Simulation summary

Compound; Space group; System; Method; net spin moment [μB per atom]
BaVAs2O8; No. 12; at 10 GPa; PBEsol; 0.08
MnPd2PtNi4; No. 123; -; mBEEF; 1.02
Ta2MnPt9; No. 123; on the lattice of Zr2MnPt9; rSCAN; 0.41
Fe2PdAl2B2; No. 65; -2.4% biaxial strain in the (001) plane, other dimensions held; PBEsol; 0.27
BaAg2CuF8; No. 82; at 15 GPa; MS-PBEl; 0.08
Zn2Co2CuO5; Amm2; -; r2SCAN; 0.46
RuWO5; No. 15; -; r2SCAN; 0.06
CrHgO2; No. 166; spins 90° spiral; PBEsol; 0.00